{"formula": "monoclinic In5GaTeSe5", "sg": "Cm, #8", "case": "nanosheet, 2 layers", "xc": "SCAN", "remark": "doubtful", "E_vac − E_CBM [eV]": 4.39}
{"formula": "trigonal Ba6RhSb2", "sg": "P31m, #157", "case": "neutral antimony-site vacancy, 27-atom cell", "xc": "HSE12s", "electronic DOS in a window of about ±0.4 eV centered on the Fermi energy [states/eV per atom]": 0.813}
{"formula": "trigonal PdAu3In3Sn3", "sg": "P3m1, #156", "case": "neutral tin-site vacancy (4-fold site), 30-atom cell", "xc": "HISS", "remark": "doubtful", "electronic DOS in a window of about ±0.4 eV centered on the Fermi energy [states/eV per atom]": 0.311}
{"formula": "hexagonal LaNbSi3", "sg": "P6_3/mmc, #194", "case": "neutral niobium interstitial, 30-atom cell, from the pure elements", "xc": "SCAN+rVV10", "remark": "doubtful: it includes the strain energy of another functional's geometry", "energy of formation [eV]": 4.07}